First-principles data

According to PBEsol, YSn$_3$ (Cmcm) (at 2 gigapascals) has an electronic density of states near the Fermi level (within about 0.2 eV) of 0.376 states/eV per atom, a polycrystalline shear modulus in the Voigt-Reuss-Hill approximation of 39.15 GPa, a modulus of elasticity (Hill average) of 99.75 GPa, a Poisson's ratio ν$_H$ in the Hill approximation of 0.274, an aggregate compressional wave velocity V$_P$ of 4.128 km s⁻¹ and a speed of sound (shear waves, polycrystal) of 2.304 km s⁻¹. According to r2SCAN, Mg$_3$AuIn$_2$ (P4/mmm) has a bulk elastic modulus of 57 GPa. According to MACE-MPA-0 (machine-learned potential), Mn$_4$FeRu$_3$Ni$_4$Sn$_4$ (P-43m) has a polycrystalline shear modulus in the Voigt-Reuss-Hill approximation of 42.56 GPa, a modulus of elasticity (Hill average) of 117.2 GPa, an elastic stiffness coefficient c$_{11}$ of 177.7 GPa, an elastic stiffness coefficient c$_{12}$ of 149.7 GPa, an elastic stiffness coefficient c$_{44}$ of 85.66 GPa and a Poisson's ratio ν$_H$ in the Hill approximation of 0.377. At the HSE06+BSE level, zinc-blende beryllium sulphide (F-43m) shows a binding energy of the lowest zero-momentum exciton of 0.344 eV, a lowest optically allowed excitonic transition energy of 6.348 eV and a real part of the complex refractive index at 589 nm with excitonic effects of 2.511. According to r2SCAN, Ta2NiAs (P21/m) (+2% biaxial strain in the (100) plane, other dimensions held) has an average nearest-neighbor distance of 2.463 angstrom, a shortest bond length from Ta to its first coordination sphere of 2.584 angstrom and a maximum first-shell Ta–neighbour separation r$_{max}$ of 3.168 angstrom. According to r²SCAN-L, Ti$_4$Mn$_3$Rh (P4/mmm) (-3% uniaxial strain parallel to [110]) (remark: doubtful: the average over energy may be far from the value at the Fermi level itself, and can even change the other way) has an electronic density of states near the Fermi level (within about 0.2 eV) of 0.846 states/eV per atom. At the SOGGA11 level, Ir$_5$CoAl$_4$ (P4/mmm) (+1% (001) biaxial strain) shows a magnetic moment of 0.3 μB/atom. According to WC, BaAgPb6 (P4/mmm) has an electronic density of states near the Fermi level (within about 0.2 eV) of 0.400 states/eV per atom. According to PET-OMat-S (machine-learned potential), Fe3AlGe2 (P6/mmm) has a mean atomic volume of 14 Å³/atom. At the AM05 level, Zn$_3$PdGa$_3$Sn$_2$ (P-62m) (remark: doubtful) shows an electronic density of states near the Fermi level (within about 0.2 eV) of 0.363 states/eV per atom. According to MS1, Y$_2$CuAl (P4/mmm) has a formation energy per atom of -0.3 eV/atom. According to LAK, lutetium scandate (R3m) has a mean atomic volume of 14 Å³/atom. According to PBEsol, Co3Pd (Pmmn) (on the lattice of Co3Ni) has an average nearest-neighbor distance of 2.387 angstrom and a ⟨d⟩ from the Pd site to its 12 NNs of 2.459 angstrom. According to r2SCAN, SrZrTeO$_6$ (P312) has a Debye temperature from elastic constants of 404.3 K. According to PBEsol, Ca2CoPdZn (Imm2) (on the lattice of Ca2IrPdZn) has an electronic density of states near the Fermi level (within about 0.2 eV) of 0.663 states/eV per atom, a spin polarization near E$_F$ of -25.57 % and a highest spin moment of any atom of 0.356 Bohr magnetons. According to r²SCAN+D4, C$_4$H$_{12}$Si (Pnma) (at 8 gigapascals) has an electron effective mass of 0.58 mₑ. At the LDA level, Co$_2$Se (Cmcm) shows an electronic density of states near the Fermi level (within about 0.2 eV) of 0.957 states/eV per atom, a spin polarization near E$_F$ of 12.92 % and a highest spin moment of any atom of 1.147 Bohr magnetons. According to HSEsol, Mo4AlGeC2 (P-6m2) (+2.4% biaxial strain in the (10-10) plane) has a mean atomic volume of 13 Å³/atom. At the PBEsol level, MnFe$_2$CoNi (Fmm2) shows a lattice parameter a of 2.836 angstrom, a b-axis length of 3.863 angstrom, a unit cell dimension c of 19.49 angstrom, a mass density of 8.841 g/cm³, an average nearest-neighbor distance of 2.396 angstrom and a shortest bond length from Fe to its first coordination sphere of 2.396 angstrom. At the optB88-vdW level, Ti$_6$Ga$_2$O (Fm-3m) shows a mean atomic volume of 15 Å³/atom. At the MEAM (force field) level, MnNi$_5$ (Cmmm) shows a lowest Γ-point phonon frequency excluding acoustic modes (imaginary reported as negative) of 181.3 1/cm. According to MACE-MPA-0 (machine-learned potential), Fe5Co3PtNi (P4mm) (-1.5% uniaxial strain along [110]) (remark: doubtful: it relaxed to a cell whose proportions differ from the given one's by over 8%) has an energy difference ΔE with respect to the unstrained lattice of 0.864 meV per atom and a σ$_{uniaxial}$ (tensile > 0) of -1.457 GPa. At the PBEsol level, FeCo$_3$Pt (P2$_1$/m) (+1.5% biaxial (001) strain at constant perpendicular cell length) shows a magnetic moment of 1.6 μB/atom. According to r2SCAN, In$_2$CO (R-3m) (+0.8% (0001) biaxial strain) has a lattice parameter a of 3.505 angstrom, a unit cell dimension c of 33.84 angstrom, a mass density of 7.131 g/cm³, an average nearest-neighbor distance of 2.245 angstrom, a shortest bond length from In to its first coordination sphere of 2.174 angstrom and a maximum first-shell In–neighbour separation r$_{max}$ of 2.507 angstrom.